Simulation summary

Task: estimate the RPBE//rev-vdW-DF2 result for the reaction Al(CH3CH(CH2)CH3)2* + TaBr5* → Al(CH3CH(CH2)CH3)2Br* + TaBr4* on Al-terminated Al3Ta(110) (remark: this method puts whole depositions too far uphill).
Answer: reaction energy with each species adsorbed separately -1.33 eV